With hybrid DFT (HSE06), we obtain for DySF (dysprosium sulfofluoride) in P4/nmm (remark: 4f levels left out) a calculated bandgap energy of 2.2 eV.
Calculations on Rb₂Pt₃SnTe₆ in R-3m with hybrid DFT (HSE06) yield a calculated bandgap energy of 0.2 eV.
With hybrid DFT (HSE06), we obtain for ZrSn₂O₆ in Pnnm a calculated bandgap energy of 3.7 eV.
With hybrid DFT (HSE06), we obtain for ordered Cd₀.₅Zn₀.₅S in Pna2₁ a calculated bandgap energy of 2.7 eV.